Simulation summary

The reaction O-Zr(NEtMe)3* + N2H4 → O-Zr(NEtMe)2(NHNH2)* + HNEtMe (co-reactant's ligand exchange; following O-H* + Zr(NEtMe)4 → O-Zr(NEtMe)3* + HNEtMe; the grafted Zr is bonded to one O and one OH of the surface) on (101) surface of α-cristobalite SiO2 with 4.9 Q³ silanols per nm² (1.63 nm² cell) was studied in r²SCAN+rVV10, where its zero-point correction to the barrier height measured from the adsorbed reactants equals -0.08 eV, its ZPE(TS) − ZPE(separated reactants) equals -0.05 eV and its vibrational zero-point contribution to the adsorption energy ΔE_ads in the pre-reaction complex equals 0.03 eV.